DFT results

Formula & Symmetry & Theory & Magnetization M [μB/atom] \\
\hline
tetragonal Pt$_3$Ga$_2$Si$_4$ & #139 & r2SCAN & 0.00 \\
tetragonal Y$_2$CoOs$_3$Si$_4$ & #99 & r2SCAN & 0.00 \\